Computed values

Ag on Cd's site next to In on Cd's site in zinc-blende CdTe in F-43m (charge 0) was studied in DFT (r2SCAN) (remark: such values missed their lab check, which had only other elements), where its Cd 3d ΔBE (initial state, defective minus perfect crystal, 2-atom average at 6.1 Å from the defect center) equals -0.13 eV and its initial-state shift in Cd 3d core-electron binding energy (ΔCEBE) from its perfect-crystal value, for a single atom 6.9 Å from the defect center equals -0.14 eV.